{"compound": "monoclinic TaW₂ReS₈", "space_group": "No. 8", "system": "uniaxial [001] strain of -1%", "method": "r2SCAN+D3(BJ)", "cell parameter a [Å]": 24.66, "length of lattice vector b [Å]": 3.247, "cell parameter along the c axis [Å]": 5.494, "mass density [g/cc]": 7.674, "average nearest-neighbour interatomic distance [Å]": 2.398, "shortest S–X distance (X in the first shell) [Å]": 2.378}